Simulation summary

At the GGA-PBEsol level, polar orthorhombic (Pca21) Hf0.5Zr0.5O2 with Sr on 6.25% of the cation sites and compensating vacancies on 3.12% of the O sites ((001) film at 0% biaxial strain, one quasi-random Hf15Zr15Sr2O62 cell, single domain, axis 1 the long one and 3 along the polarization as counted from fluorite) (remark: not checked against measurements) shows an effective piezoelectric coefficient d33,f of a clamped film along the film normal of -4.03 pm/V.

At the r²SCAN level, HfO2 (Pca2₁) doped with Ce at 6.25% of the cation sublattice ((111) film, +2% biaxial strain, Hf30Ce2O64 SQS cell, single domain, axis 1 = long axis, axis 3 ∥ P (fluorite reference)) (remark: not checked against measurements) shows an effective piezoelectric coefficient d33,f of a clamped film along the film normal of -1.86 pm/V.

At the r²SCAN level, Y-substituted wurtzite AlN (33.3% cation-site substitution) ((0001) thin film under +1% biaxial strain, one quasirandom Al32Y16N48 supercell, monodomain state) (remark: the same calculation in r2SCAN+rVV10 missed its lab check) shows an effective piezoelectric coefficient d33,f of a clamped film along the film normal of 10.11 pm/V.

According to LDA, w-Al0.75Sc0.25N with 6.25% Zr and 2.08% compensating vacancies on the cation sublattice ((0001) thin film under 0% biaxial strain, one quasirandom Al32Sc12Zr3N48 supercell, monodomain state) (remark: the same calculation in r2SCAN+rVV10 missed its lab check) has an effective piezoelectric coefficient d33,f of a clamped film along the film normal of 14.99 pm/V.

At the r²SCAN level, polar orthorhombic (Pca21) HfO2 with Sn on 6.25% of the cation sites ((111) film at +2% biaxial strain, one quasi-random Hf30Sn2O64 cell, single domain, axis 1 the long one and 3 along the polarization as counted from fluorite) (remark: not checked against measurements) shows an effective piezoelectric coefficient d33,f of a clamped film along the film normal of -2.45 pm/V.

According to LDA, Gd-substituted wurtzite AlN (8.33% cation-site substitution) ((0001) thin film under -1% biaxial strain, one quasirandom Al44Gd4N48 supercell, monodomain state) (remark: the same calculation in r2SCAN+rVV10 missed its lab check) has an effective piezoelectric coefficient d33,f of a clamped film along the film normal of 4.52 pm/V.

At the LDA level, Be-substituted wurtzite ZnO (8.33% cation-site substitution) ((0001) thin film under +1% biaxial strain, one quasirandom Zn44Be4O48 supercell, monodomain state) (remark: the same calculation in r2SCAN+rVV10 missed its lab check) shows an effective piezoelectric coefficient d33,f of a clamped film along the film normal of 6.13 pm/V.

At the r2SCAN+rVV10 level, ZrO2 in space group Pca2₁ (No. 29) ((101) film, -2% biaxial strain, single domain, axis 1 = long axis, axis 3 ∥ P (fluorite reference)) (remark: not checked against measurements) shows an effective piezoelectric coefficient d33,f of a clamped film along the film normal of -6.07 pm/V.

At the r2SCAN+rVV10 level, ZrO2 (Pca2₁) doped with Si at 6.25% of the cation sublattice ((001) film, -1% biaxial strain, Zr30Si2O64 SQS cell, single domain, axis 1 = long axis, axis 3 ∥ P (fluorite reference)) (remark: not checked against measurements) shows an effective piezoelectric coefficient d33,f of a clamped film along the film normal of -3.68 pm/V.

At the r²SCAN level, polar orthorhombic (Pca21) Hf0.5Zr0.5O2 with Ga on 6.25% of the cation sites and compensating vacancies on 1.56% of the O sites ((111) film at 0% biaxial strain, one quasi-random Hf15Zr15Ga2O63 cell, single domain, axis 1 the long one and 3 along the polarization as counted from fluorite) (remark: not checked against measurements) shows an effective piezoelectric coefficient d33,f of a clamped film along the film normal of -4.04 pm/V.

At the LDA level, wurtzite AlN with Y on 8.33% of the cation sites ((0001) film at +2% biaxial strain, one quasi-random Al44Y4N48 cell, single domain) (remark: the same calculation in r2SCAN+rVV10 missed its lab check) shows an effective piezoelectric coefficient d33,f of a clamped film along the film normal of 8.65 pm/V.

At the GGA-PBEsol level, Pca2₁ ZrO2 with 6.25% La on cation sites, compensated by vacancies on 1.56% of O sites ((001) film, -2% biaxial strain, Zr30La2O63 SQS cell, single domain, axis 1 = long axis, axis 3 ∥ P (fluorite reference)) (remark: not checked against measurements; functionals disagree widely) shows an effective piezoelectric coefficient d33,f of a clamped film along the film normal of -2.97 pm/V.

At the LDA level, polar orthorhombic (Pca21) ZrO2 with Ba on 3.12% of the cation sites and compensating vacancies on 1.56% of the O sites ((001) film at -3% biaxial strain, one quasi-random Zr31BaO63 cell, single domain, axis 1 the long one and 3 along the polarization as counted from fluorite) (remark: not checked against measurements; functionals disagree widely) shows an effective piezoelectric coefficient d33,f of a clamped film along the film normal of -2.80 pm/V.

At the r2SCAN+rVV10 level, polar orthorhombic (Pca21) Hf0.5Zr0.5O2 with uncompensated vacancies on 3.12% of the O sites ((111) film at -2% biaxial strain, one quasi-random Hf16Zr16O62 cell, single domain, axis 1 the long one and 3 along the polarization as counted from fluorite) (remark: not checked against measurements) shows an effective piezoelectric coefficient d33,f of a clamped film along the film normal of -3.81 pm/V.

At the r2SCAN+rVV10 level, HfO2 (Pca2₁) doped with Si at 6.25% of the cation sublattice ((001) film, -1% biaxial strain, Hf30Si2O64 SQS cell, single domain, axis 1 = long axis, axis 3 ∥ P (fluorite reference)) (remark: not checked against measurements) shows an effective piezoelectric coefficient d33,f of a clamped film along the film normal of -3.90 pm/V.

According to r²SCAN, wurtzite GaN with 16.7% Zn and 16.7% Ti on the cation sublattice ((0001) thin film under -2% biaxial strain, one quasirandom Ga32Zn8Ti8N48 supercell, monodomain state) (remark: the same calculation in r2SCAN+rVV10 missed its lab check) has an effective piezoelectric coefficient d33,f of a clamped film along the film normal of 1.43 pm/V.

At the LDA level, ZrO2 (Pca2₁) doped with Ge at 6.25% of the cation sublattice ((001) film, +1% biaxial strain, Zr30Ge2O64 SQS cell, single domain, axis 1 = long axis, axis 3 ∥ P (fluorite reference)) (remark: not checked against measurements) shows an effective piezoelectric coefficient d33,f of a clamped film along the film normal of -6.00 pm/V.

At the r²SCAN level, wurtzite Al0.75Sc0.25N with Si on 6.25% of the cation sites and compensating vacancies on 2.08% of the cation sites ((0001) film at -1% biaxial strain, one quasi-random Al32Sc12Si3N48 cell, single domain) (remark: the same calculation in r2SCAN+rVV10 missed its lab check) shows an effective piezoelectric coefficient d33,f of a clamped film along the film normal of 6.99 pm/V.

According to r2SCAN+rVV10, Y-substituted wurtzite Al0.67Sc0.33N (16.7% cation-site substitution) ((0001) thin film under +1% biaxial strain, one quasirandom Al24Sc16Y8N48 supercell, monodomain state) (remark: this method missed its lab check) has an effective piezoelectric coefficient d33,f of a clamped film along the film normal of 20.75 pm/V.

At the GGA-PBEsol level, polar orthorhombic (Pca21) Hf0.5Zr0.5O2 with Al on 6.25% of the cation sites, Sc on 6.25% of the cation sites and compensating vacancies on 3.12% of the O sites (stress-free, one quasi-random Hf14Zr14Al2Sc2O62 cell, single domain, axis 1 the long one and 3 along the polarization as counted from fluorite) (remark: not checked against measurements; a more distorted form of the stress-free polar phase is lower) shows a thin-film piezoelectric coefficient d33,f along c, substrate-clamped of -7.15 pm/V.

According to r²SCAN, polar orthorhombic (Pca21) ZrO2 with Sr on 3.12% of the cation sites and compensating vacancies on 1.56% of the O sites ((001) film at +1% biaxial strain, one quasi-random Zr31SrO63 cell, single domain, axis 1 the long one and 3 along the polarization as counted from fluorite) (remark: not checked against measurements) has an effective piezoelectric coefficient d33,f of a clamped film along the film normal of -4.95 pm/V.

At the LDA level, wurtzite AlN with 8.33% Ca and 8.33% Si on the cation sublattice ((0001) thin film under -2% biaxial strain, one quasirandom Al40Ca4Si4N48 supercell, monodomain state) (remark: the same calculation in r2SCAN+rVV10 missed its lab check) shows an effective piezoelectric coefficient d33,f of a clamped film along the film normal of 3.41 pm/V.

According to LDA, B-substituted wurtzite AlN (4.17% cation-site substitution) ((0001) thin film under -1% biaxial strain, one quasirandom Al46B2N48 supercell, monodomain state) (remark: the same calculation in r2SCAN+rVV10 missed its lab check) has an effective piezoelectric coefficient d33,f of a clamped film along the film normal of 3.48 pm/V.

At the LDA level, Hf0.5Zr0.5O2 (Pca2₁) doped with Ce at 6.25% of the cation sublattice ((111) film, +2% biaxial strain, Hf15Zr15Ce2O64 SQS cell, single domain, axis 1 = long axis, axis 3 ∥ P (fluorite reference)) (remark: not checked against measurements) shows an effective piezoelectric coefficient d33,f of a clamped film along the film normal of -0.97 pm/V.

At the r²SCAN level, Pca2₁ Hf0.5Zr0.5O2 with 6.25% Gd on cation sites, compensated by vacancies on 1.56% of O sites ((111) film, 0% biaxial strain, Hf15Zr15Gd2O63 SQS cell, single domain, axis 1 = long axis, axis 3 ∥ P (fluorite reference)) (remark: not checked against measurements) shows an effective piezoelectric coefficient d33,f of a clamped film along the film normal of -2.45 pm/V.

At the GGA-PBEsol level, Pca2₁ ZrO2 with 18.8% Bi on cation sites, compensated by vacancies on 4.69% of O sites (no applied stress, random alloy modelled by one Zr26Bi6O61 SQS, single-domain, axis convention: 1 the longest axis, 3 parallel to P on the fluorite-referenced branch) (remark: not checked against measurements; a more distorted form of the stress-free polar phase is lower) shows a thin-film piezoelectric coefficient d33,f along c, substrate-clamped of -4.33 pm/V.

According to r2SCAN+rVV10, wurtzite GaN with La on 33.3% of the cation sites ((0001) film at +2% biaxial strain, one quasi-random Ga32La16N48 cell, single domain) (remark: this method missed its lab check; functionals disagree widely) has an effective piezoelectric coefficient d33,f of a clamped film along the film normal of 8.14 pm/V.

According to LDA, Y-substituted wurtzite AlN (16.7% cation-site substitution) ((0001) thin film under +1% biaxial strain, one quasirandom Al40Y8N48 supercell, monodomain state) (remark: the same calculation in r2SCAN+rVV10 missed its lab check) has an effective piezoelectric coefficient d33,f of a clamped film along the film normal of 8.43 pm/V.

At the r2SCAN+rVV10 level, Pca2₁ Hf0.5Zr0.5O2 with 6.25% Er on cation sites, compensated by vacancies on 1.56% of O sites ((001) film, -2% biaxial strain, Hf15Zr15Er2O63 SQS cell, single domain, axis 1 = long axis, axis 3 ∥ P (fluorite reference)) (remark: not checked against measurements) shows an effective piezoelectric coefficient d33,f of a clamped film along the film normal of -2.18 pm/V.

At the GGA-PBEsol level, wurtzite GaN with Zn on 8.33% of the cation sites and Ti on 8.33% of the cation sites ((0001) film at +2% biaxial strain, one quasi-random Ga40Zn4Ti4N48 cell, single domain) (remark: the same calculation in r2SCAN+rVV10 missed its lab check) shows an effective piezoelectric coefficient d33,f of a clamped film along the film normal of 4.06 pm/V.

According to GGA-PBEsol, wurtzite Al0.67Sc0.33N with La on 16.7% of the cation sites ((0001) film at +3% biaxial strain, one quasi-random Al24Sc16La8N48 cell, single domain) (remark: the same calculation in r2SCAN+rVV10 missed its lab check) has an effective piezoelectric coefficient d33,f of a clamped film along the film normal of 19.58 pm/V.

At the r2SCAN+rVV10 level, ZrO2 (Pca2₁) doped with Ce at 12.5% of the cation sublattice ((001) film, +2% biaxial strain, Zr28Ce4O64 SQS cell, single domain, axis 1 = long axis, axis 3 ∥ P (fluorite reference)) (remark: not checked against measurements) shows an effective piezoelectric coefficient d33,f of a clamped film along the film normal of -7.65 pm/V.